crystal, symmetry, case, functional, remark, relaxed W_sep (total for the two surfaces) [J m⁻²]
Cu, Fm-3m, "cleavage through a sheet of Ir on Cu sites in the (111) plane, 4.52 Ir per nm² or 1 per 4 primitive cells of the plane, neutral cell, cut between atomic planes 2.06 Å apart", r2SCAN, not checked against measurements, 3.34